When V_O + N near the SiO2/GaN(1-100) interface (0.7 Å into the amorphous SiO2 from interface 1) is calculated with TASK (remark: one site in one model; includes a wider rearrangement of the stack; the same calculation in HSE06 missed its lab check), the E(0/-1) − EV, with EV of GaN is 1.11 eV.
We ran HISS on a Ga vacancy near the interface of pseudomorphic Al0.5Ga0.5N on GaN(0001) (1.6 Å into the GaN from interface 2, the N face, (000-1), of GaN against Al0.5Ga0.5N, at a site bonded to 4 N) (remark: one site in one model; the same calculation in HSE06 missed its lab check) and found that its E(0/-1) − EV, with EV of GaN is 1.73 eV, its E(-1/-2) − EV, with EV of GaN is 2.20 eV and its E(-2/-3) − EV, with EV of GaN is 2.69 eV.
We ran HSE06 on a dangling bond on an N atom bonded to three Ga, near the Si3N4–GaN(1-100) interface (0.8 Å into the GaN from interface 1) (remark: one site in one model; the carrier is trapped on other atoms nearby; this method failed its lab check on Si and SiC) and found that its E(+1/0) − EV, with EV of GaN is 0.97 eV, its E_CBM(GaN) − ε(+1/0) is 2.24 eV, its thermodynamic transition level ε(+1/0) relative to the valence band maximum of amorphous Si3N4 is 0.29 eV, its EC − Et (+1/0, a-Si3N4) is 4.15 eV, its E(0/-1) − EV, with EV of GaN is 1.60 eV and its E_CBM(GaN) − ε(0/-1) is 1.61 eV.
When Fe on Ga's site with added H near the interface of Al2O3 on GaN(0001) (3.4 Å into the GaN from interface 1, the Ga face, (0001), of GaN against Al2O3) is calculated with HISS (remark: one site in one model; the passivant doesn't stay bonded at the defect; its depth differs with its charge; not checked against measurements), the E(+1/0) − EV, with EV of GaN is 1.55 eV.